First-principles data

compound; space group; case; method; remark; result
α-quartz SiO2; -; bromine substituting for oxygen (BrO), μ_i = μ_i(pure element) for every species; r²SCAN with HSE06 band edges; "not converged with the cell's size; not checked against measurements"; "midgap formation energy 5.25 eV; favored charge state for the Fermi level at the gap center 1 e"
2H-MoS2; #194; bismuth substituting for molybdenum (BiMo), μ_i = μ_i(pure element) for every species; r²SCAN+rVV10 with HSE06 band edges; not checked against measurements; "midgap formation energy 6.61 eV; favored charge state for the Fermi level at the gap center -1 e"
zinc blende GaAs; #216; tin substituting for gallium (SnGa), μ_i = μ_i(pure element) for every species; r²SCAN with HSE06 band edges; not checked against measurements; "midgap formation energy 1.03 eV; favored charge state for the Fermi level at the gap center 1 e"
wurtzite GaN; #186; mercury substituting for gallium (HgGa), μ_i = μ_i(pure element) for every species; rev-vdW-DF2 with HSE06 band edges; "not converged with the cell's size; not checked against measurements"; "midgap formation energy 4.71 eV; favored charge state for the Fermi level at the gap center -1 e"
h-BN; -; ruthenium substituting for boron (RuB), μ_i = μ_i(pure element) for every species; HSE06 hybrid DFT; "a hybrid suits this metal reservoir poorly; not checked against measurements"; "midgap formation energy 7.40 eV; favored charge state for the Fermi level at the gap center 0.00 e; defect formation energy at the valence band maximum (q = +1) 5.48 eV; defect formation energy at the valence band maximum (q = 0) 7.40 eV; defect formation energy at the valence band maximum (q = -1) 10.78 eV; defect formation energy at the valence band maximum (q = -2) 15.96 eV"
rutile SnO2; -; interstitial boron (B_i), μ_i = μ_i(pure element) for every species; rev-vdW-DF2 with HSE06 band edges; "a lower state may be missing; an unsure finite-size correction; not checked against measurements"; "midgap formation energy -3.98 eV; favored charge state for the Fermi level at the gap center 3 e"
ordered PbZr0.5Ti0.5O3; #160; molybdenum substituting for zirconium (MoZr), μ_i = μ_i(pure element) for every species; rev-vdW-DF2 with HSE06 band edges; not checked against measurements; "midgap formation energy 3.88 eV; favored charge state for the Fermi level at the gap center 2 e"
ordered InAs0.25P0.75; #215; interstitial aluminum (Al_i), ordered alloy, chemical potentials referenced to the elemental phases; HSE06 hybrid DFT; "a lower state may be missing; not checked against measurements"; "midgap formation energy 1.56 eV; favored charge state for the Fermi level at the gap center 3 e; defect formation energy at the valence band maximum (q = +3) -0.16 eV; defect formation energy at the valence band maximum (q = +2) 0.54 eV; defect formation energy at the valence band maximum (q = +1) 1.58 eV"